{"compound": "NiSrF6", "space_group": "R-3", "method": "DFT-r2SCAN", "formation energy [eV per atom]": -2.69}
{"compound": "Al2In3B2N7", "space_group": "I4mm", "method": "DFT-r2SCAN", "density of states within about 0.4 eV of the Fermi level [states/eV per atom]": 0.134}
{"compound": "In2Sb2S3Te3", "space_group": "P2/m", "system": "on the lattice of Bi2Sb2S3Te3", "method": "BEEF-vdW", "theoretical band gap [eV]": 0.00}
{"compound": "Ni7Cu2", "space_group": "P-62m", "method": "DFT-r2SCAN", "remark": "doubtful", "formation energy [eV per atom]": 0.10}
{"compound": "GaAs", "space_group": "P63/mmc", "method": "MACE-MPA-0 (machine-learned potential)", "bulk modulus [GPa]": 71, "experimental value": "GaAs (F-43m): bulk modulus = 75.4 GPa (298 K, adiabatic)"}
{"compound": "theta-Al2O3", "system": "[100] axis strained uniaxially by +2.4%", "method": "DFT-HSE06", "longest distance from O to its first shell of neighbours [Å]": 1.993, "mean transverse strain [%]": -0.646}
{"compound": "HfZrV2Se8", "space_group": "P2/m", "system": "at 1 GPa", "method": "rev-vdW-DF2", "lattice constant a [Å]": 6.180, "lattice constant b [Å]": 3.573, "lattice constant c [Å]": 11.82, "density [g/cm³]": 6.384, "mean distance to the nearest neighbour [Å]": 2.586, "shortest distance from Hf to its first shell of neighbours [Å]": 2.641}
{"compound": "Ag4HF3", "space_group": "Pm-3m", "method": "DFT-PBEsol", "hole mass (harmonic mean over directions) [m_e]": 0.477, "elastic constant C11 [GPa]": 112.9, "elastic constant C12 [GPa]": 65.19, "elastic constant C44 [GPa]": -4.67}
{"compound": "TiTaRe3", "space_group": "Fmm2", "system": "-3.6% biaxial strain in the (001) plane", "method": "PET-MAD-S 1.6 (machine-learned potential)", "volume [Å³ per atom]": 14.8}
{"compound": "scheelite NbLuO4", "system": "+0.8% biaxial strain parallel to (001)", "method": "WC", "theoretical band gap [eV]": 3.73}
{"compound": "Ag2Mg2Sr", "space_group": "I4/mmm", "system": "with the lattice vectors of SrMg2Zn2", "method": "MS-PBEl", "density of states within about 0.2 eV of the Fermi level [states/eV per atom]": 0.497}
{"compound": "Mo3WTe8", "space_group": "Imm2", "system": "-0.75% biaxial strain in the (010) plane", "method": "rev-vdW-DF2", "energy relative to the unstrained cell [meV/atom]": 1.445, "mean in-plane stress, positive in tension [GPa]": -1.164}
{"compound": "SmOH", "space_group": "R-3m", "method": "SevenNet-l3i5 (machine-learned potential)", "formation energy [eV per atom]": -2.21}
{"compound": "GaLiSTe", "space_group": "Cc", "method": "PET-MAD-S 1.6 (machine-learned potential)", "remark": "without LO-TO splitting", "highest zone-center phonon [cm⁻¹]": 376}
{"compound": "Co2RbSe2", "space_group": "I4/mmm", "system": "with the lattice vectors of CsCo2Se2", "method": "DFT-HSE06", "theoretical band gap [eV]": 0.00}
{"compound": "LiNbO3-type SnZnO3", "space_group": "R3c", "system": "[1-100] axis strained uniaxially by +2.4%", "method": "DFT-HSE06", "theoretical band gap [eV]": 3.04, "experimental value": "unstrained SnZnO3 (R3c): band gap = 3.4 eV"}